Task: estimate the r²SCAN+D3(BJ) result for Hf4ZrS9Te in P3m1.
Answer: lattice constant a 3.665 Å, lattice constant c 29.89 Å, density 5.831 g/cm³ and mean distance to the nearest neighbour 2.567 Å

Task: estimate the DFT-r2SCAN result for Sc2ZnAl in Fm-3m.
Answer: phonon-limited resistivity at 300 K 21 μΩ cm

Q: What does PET-OMat-S (machine-learned potential) give for Ag2HgCl3I in P1?
A: The shear modulus (Hill average) is 4.45 GPa, the Young's modulus (Hill average) is 11.89 GPa, the Poisson's ratio (Hill average) is 0.336, the longitudinal speed of sound in a polycrystal is 1.960 km/s, the transverse speed of sound in a polycrystal is 0.973 km/s and the elastic Debye temperature is 101.6 K.

Q: What does SevenNet-0 (machine-learned potential) give for La5YIn2N2 in I4/mmm?
A: The formation energy is -0.9 eV/atom.

Task: estimate the DFT-r2SCAN result for Cu3PSe4 in I-42m (remark: doubtful: the gap is so narrow that the bands may be inverted).
Answer: hole mass (harmonic mean over directions) 0.159 m_e

Q: What does DFT-HSE06 give for intermetallic Sc2RuIn in P4/mmm (at 6 GPa)?
A: The lowest optical phonon at the zone centre (negative if imaginary) is 125.5 cm⁻¹.

Q: What does DFT (LDA) give for intermetallic Fe2CoPd3 in P2/m?
A: The density of states within about 0.2 eV of the Fermi level is 0.885 states/eV per atom, the spin polarisation near the Fermi level is -66.29 % and the largest spin moment on one atom is 2.860 μB.

Task: estimate the DFT-r2SCAN result for MgMnP (magnesium manganese phosphide) in P4/nmm.
Answer: density of states within about 0.2 eV of the Fermi level 0.320 states/eV per atom, spin polarisation near the Fermi level 41.79 % and largest spin moment on one atom 2.488 μB